Task: estimate the PBEsol result for PbSi5N8 in R-3m, no. 166 (remark: doubtful).
Answer: formation energy -0.52 eV/atom

Q: What does SevenNet-l3i5 (machine-learned potential) give for NiRuGeSi in Pmn2_1, no. 31?
A: The formation energy is -0.45 eV/atom.

Q: What does PBEsol give for GaMg10As in Amm2, no. 38?
A: The formation energy is -0.06 eV/atom.

Task: estimate the PBE result for GaIn2Lu in P4/mmm, no. 123.
Answer: formation energy -0.36 eV/atom

Q: What does PBE give for DyMgSrSbO6 in F-43m, no. 216?
A: The formation energy is -2.22 eV/atom.

Task: estimate the PBE result for Be3BaO4 in P-62c, no. 190.
Answer: formation energy -2.71 eV/atom

Q: What does r²SCAN give for AgLiCl2 in Pmn2_1, no. 31?
A: The formation energy is -1.33 eV/atom.

Q: What does SevenNet-l3i5+D3(BJ) (machine-learned potential) give for NbTaMgO6 in P-42_1m, no. 113?
A: The formation energy is -2.76 eV/atom.

Q: What does PBE+U give for TiCoSbO6 in P4_2nm, no. 102?
A: The formation energy is -2.22 eV/atom.

Task: estimate the PBE result for Ni4Sc3Ge2Si2 in Immm, no. 71.
Answer: formation energy -0.82 eV/atom

Q: What does PBEsol give for ordered Sc0.75Ga0.25N in C2/m, no. 12?
A: The formation energy is -1.57 eV/atom.

Q: What does PBE+U give for CrRuCa2O6 in P4/mmm, no. 123?
A: The formation energy is -2.41 eV/atom.

Q: What does PBE give for AlIn4P4Sb in Cm, no. 8?
A: The formation energy is -0.24 eV/atom.

Task: estimate the PBEsol result for ordered Si0.5Ge0.5O2 in P6_3mc, no. 186.
Answer: formation energy -2.10 eV/atom

Task: estimate the AM05 result for ordered ZnS0.75Te0.25 in Cm, no. 8 (remark: doubtful: it includes the strain energy of another functional's geometry).
Answer: formation energy -0.61 eV/atom

Q: What does PET-OMat-S (machine-learned potential) give for KGaSe2 in I-42d?
A: The formation energy is -0.92 eV/atom.